r²SCAN predicts that Au1 Ge3 Pd3 Sn1 Sr2 (Cm) has an average distance from Pd to its 4 nearest neighbors of 2.583 Å and an average distance from Au to its 4 nearest neighbors of 2.667 Å.

r²SCAN gives Ag1 Ba2 Pd3 Zn4 (C222) an average distance from Pd to its 4 nearest neighbors of 2.571 Å.

r²SCAN gives Nb2PdPtGe2 (Pmc21) an average distance from Pd to its 4 nearest neighbors of 2.481 Å.